Crystal  Symmetry  Method  Result
BaPt4In  F-43m  r2SCAN meta-GGA  calculated energy gap including spin-orbit interaction 0.00 eV
Y3Rh2Sn3  P-62m  r2SCAN meta-GGA  DOS at the Fermi level 0.54 per eV per atom
monoclinic MgCoF5  C2/c, No. 15  r²SCAN+U  elastic stiffness constant C11 196 GPa; elastic stiffness constant C12 25.5 GPa; elastic stiffness constant C13 60.0 GPa; elastic stiffness constant C22 191 GPa; elastic stiffness constant C23 57.6 GPa; elastic stiffness constant C33 139 GPa
Na3Tl3CdCl8  R-3m  r²SCAN+rVV10  electron band mass 0.62 m_e
monoclinic Ag3TeS3  P21/m, No. 11  r2SCAN meta-GGA  mean net atomic charge of Ag from Bader analysis 0.48 e; mean net atomic charge of Te from Bader analysis 0.57 e; mean net atomic charge of S from Bader analysis -0.67 e
RaInIO6  P312  r2SCAN meta-GGA  magnitude of the O quadrupole coupling constant 8.67 MHz; highest nuclear quadrupole resonance frequency of oxygen 2.55 MHz
rhombohedral LaYPS  R3m, No. 160  r2SCAN meta-GGA  Fermi-level DOS projected onto La 5d orbitals (per eV per La atom) 0.58; Fermi-level DOS projected onto La 4f orbitals (per eV per La atom) 0.11; Fermi-level DOS projected onto Y 4d orbitals (per eV per Y atom) 0.48; Fermi-level DOS projected onto P 3p orbitals (per eV per P atom) 0.070; Fermi-level DOS projected onto S 3p orbitals (per eV per S atom) 0.063
YSc5S6  C2/m  r2SCAN meta-GGA  shear modulus 56.9 GPa; tensile modulus 144 GPa; lateral contraction ratio ν 0.27; volumetric mass density 3.83 g/cm³; bulk modulus (K) 105 GPa; universal anisotropy index A^U 1.6
triclinic C7H14NNaO9P2  P-1, No. 2  r²SCAN+rVV10  shear modulus 12.2 GPa; tensile modulus 31.7 GPa; lateral contraction ratio ν 0.30; volumetric mass density 1.83 g/cm³; bulk modulus (K) 24.9 GPa; universal anisotropy index A^U 1.5
orthorhombic Y2Au3Si  Fmmm, No. 69  r2SCAN meta-GGA  reflectance at a wavelength of 450 nm 38 %; reflectance at a wavelength of 550 nm 51 %; reflectance at a wavelength of 633 nm 56 %; reflectance at a wavelength of 650 nm 57 %
monoclinic RbBa2ReO6  P21/c, No. 14  r2SCAN meta-GGA  conduction-band density-of-states effective mass 1.5 m_e; CB effective density of states at 300 K 4.4e+19 per cm³; ΔE to next CB 0.00 eV; effective mass of a hole (m*h) 5.4 m_e; density of states effective mass of holes 8.2 m_e; effective DOS Nv (T = 300 K) 5.9e+20 per cm³
MgBe13  Fm-3c  r2SCAN meta-GGA  reflectance at a wavelength of 450 nm 59 %; reflectance at a wavelength of 550 nm 62 %; reflectance at a wavelength of 633 nm 58 %; reflectance at a wavelength of 650 nm 57 %
rhombohedral CrTi3Te8  R-3m, No. 166  r²SCAN+rVV10  volume scaling exponent of the magnetic moment 0.19; bulk modulus (K) 25.4 GPa
triclinic C16H11ClN2OS2  P-1, No. 2  r²SCAN+rVV10 shifted to the HSE06 gap  RI at 589 nm (vibration direction 38° from a) 1.70; refractive index at 589 nm at 29° to the c axis 1.92; index of refraction at 589 nm along a principal axis tilted 41° from b 2.25
tetragonal HfTiGe2Sb2  P4mm, No. 99  r2SCAN meta-GGA  shear modulus 82.7 GPa; tensile modulus 198 GPa; lateral contraction ratio ν 0.19; volumetric mass density 8.61 g/cm³; bulk modulus (K) 108 GPa; universal anisotropy index A^U 0.13
Cs3V4O8(TeO3)2Cl  Pnnm  r²SCAN+U  mean Bader atomic volume of cesium 36.4 Å^3; mean Bader atomic volume of vanadium 7.8 Å^3; mean Bader atomic volume of tellurium 19.3 Å^3; mean Bader atomic volume of chlorine 32.7 Å^3; mean Bader atomic volume of oxygen 17.0 Å^3
triclinic C10H8ClMnN3O2  P-1, No. 2  r²SCAN + SOC  magnetic anisotropy constant K 0.010 MJ/m³; MCA energy 0.017 meV per magnetic atom
SnSbAs2  Cm  r²SCAN+rVV10  lightness in the CIE L*a*b* color space 89; CIELAB a* -1; b* (CIELAB color) -1; chroma in the CIE L*a*b* colour space 1
MgRh  C2/m  r2SCAN meta-GGA  Im ε_inter at ħω = 0.5 eV 30; Im ε_inter at ħω = 0.75 eV 27; Im ε_inter at ħω = 1 eV 30; Im ε_inter at ħω = 1.25 eV 34; Im ε_inter at ħω = 1.5 eV 32; Im ε_inter at ħω = 2 eV 27
SrCaPd2Zn  Imm2  r2SCAN meta-GGA  Im ε_inter at ħω = 0.5 eV 35; Im ε_inter at ħω = 0.75 eV 36; Im ε_inter at ħω = 1 eV 27; Im ε_inter at ħω = 1.25 eV 18; Im ε_inter at ħω = 1.5 eV 13; Im ε_inter at ħω = 2 eV 8.7
tetragonal Y2Pd4AlSn3  P-4m2, No. 115  r2SCAN meta-GGA  wavelength of the dip in R(λ) 390 nm; reflectance at the dip minimum 36 %
SrZn2P2  I4/mmm  r2SCAN meta-GGA  electron effective mass in the ab plane 0.21 m_e; electron effective mass along the c axis 1.2 m_e
triclinic C11H13BrN2O2S2  P-1, No. 2  r²SCAN+rVV10  formation enthalpy -0.10 eV/atom
Ba8Pt3Au2  C2/m  r2SCAN meta-GGA  bulk modulus B0 22 GPa